Calculated properties

We ran DFT-HSE06 on LiAsO3 (space group R3c) and found that its calculated least direct gap is 3.43 eV and its calculated band gap with spin-orbit coupling is 3.33 eV.
We ran r²SCAN, of the electrons alone, at long wavelengths on spinel zinc orthosilicate and found that its birefringence is 0.000 and its refractive index is 1.911. In experiments on Zn2SiO4 (willemite, R-3), the size of the birefringence is 0.03 (at 589 nm) and the refractive index is 1.69 (at 589 nm, single value).
We ran DFT-r2SCAN on a (103)-oriented surface of Ba<sub>3</sub>GeMgN<sub>4</sub> (space group Pnna, #52) (remark: perhaps lowered by a distortion) and found that its surface energy is 0.88 J/m2.
When a (110)-oriented surface of Au<sub>2</sub>BaBi<sub>2</sub> (space group I4/mmm, #139) is calculated with r²SCAN+rVV10, the work function is 3.76 eV.
We ran r²SCAN, harmonic on LiO<sub>3</sub>Sc<sub>2</sub> (space group P-3m1, #164) (at: M) and found that its lowest optical phonon at Γ (negative if imaginary) by r2SCAN is 160 cm⁻¹, its highest phonon at Γ without the LO shift by r2SCAN is 608 cm⁻¹, its lowest phonon among the waves that double the cell (negative if imaginary) by r2SCAN is 60 cm⁻¹, its most imaginary phonon (negative, or 0 if there is none) by r2SCAN is -56 cm⁻¹, its top of the phonon spectrum by r2SCAN is 616 cm⁻¹ and its lowest phonon at M (negative if imaginary) by r2SCAN is 160 cm⁻¹.
When CrRu (space group Pmma) is calculated with r²SCAN, from the Fermi surface, the mean plasma frequency is 3.92 eV.
We ran anisotropic Eliashberg theory in r²SCAN on Mo3Tc2Si3 (space group Fmmm) and found that its superconducting temperature by anisotropic Eliashberg theory in r2SCAN, with any correction for spin-orbit coupling is 8.8 K.
When CsGaORb<sub>2</sub>S<sub>2</sub> (space group P2<sub>1</sub>/c, #14) (temperature: 300) is calculated with DFT-HSE06, the lattice thermal conductivity in its best direction at 300 K by the Boltzmann equation in HSE06 is 0.40 W/(m K), the mean lattice thermal conductivity with one isotope of each element at 300 K by the Boltzmann equation in HSE06 is 0.37 W/(m K), the share of the heat-carrying phonons' scattering that is by four-phonon collisions at 300 K by the Boltzmann equation in HSE06 is 19.6 %, the free path beyond which half of the heat is carried at 300 K by the Boltzmann equation in HSE06 is 5.4 nm, the lattice thermal conductivity along a at 300 K by the Boltzmann equation in HSE06 is 0.38 W/(m K) and the lattice thermal conductivity along b at 300 K by the Boltzmann equation in HSE06 is 0.33 W/(m K).